Calculated properties

Rb2GeS3 (C2/m), Br substituting for S (site 1 of 3), 16.7% Br by DFT-PBEsol → cell spin magnetic moment 1 μ_B, largest on-site spin moment 0.162 μ_B
Ga4SeS3 (P3m1, no. 156), neutral Ga antisite on the Se site (Ga_{Se}), simulation box of 32 atoms by PBE+D3(BJ) (remark: doubtful: the moment doesn't fit the electron count, so bands are partly filled on this k-mesh) → cell spin magnetic moment 0.555 μ_B, largest on-site spin moment 0.040 μ_B
Al4Se3S (P3m1, no. 156), Cd at the Al position (Cd_{Al}) (site 4 of 4), on 1 of 16 sublattice sites by r2SCAN+D3(BJ) → cell spin magnetic moment 1 μ_B, largest on-site spin moment 0.063 μ_B
InGaAlSb3 (Imm2), neutral Sb interstitial, 30-atom cell by DFT-HSE06 (remark: doubtful) → cell spin magnetic moment 1 μ_B